HfF4 surface with (100) orientation, ligand transfer F* + CH3COOH → CH3COO* + HF, which hands CH3COO to a top Hf atom (originally bonded to 6 F), 1.52 nm² cell by rev-vdW-DF2//r2SCAN+rVV10 (remark: not checked against measurements; the product has a lower form) → E_rxn, isolated reactants to isolated products -0.08 eV, energy of the desorbed gaseous product relative to its adsorbed state 0.63 eV
reaction CH3OH* → CH3* + OH* on Ru(10-15) precovered with 2.4 Me-amd per nm², 1.69 nm² cell, Me-amd: N,N'-dimethylacetamidinate by optB88-vdW//rev-vdW-DF2 (remark: not checked against measurements) → energy change of the surface reaction, each species adsorbed on its own -0.68 eV
the reaction Al(N(CH3)2)2(acac)* → Al(N(CH3)2)2* + acac* on Al/Cu-terminated η2-CuAl(001) (axes b < c < a), acac: acetylacetonate by r2SCAN+rVV10//rev-vdW-DF2 (remark: this method puts whole depositions too far uphill) → energy change of the surface reaction, each species adsorbed on its own 0.17 eV
reaction C2H2* + O* → CHC* + OH* on the Ir(100) surface by rev-vdW-DF2 (remark: not checked against measurements) → energy change of the surface reaction, each species adsorbed on its own 0.18 eV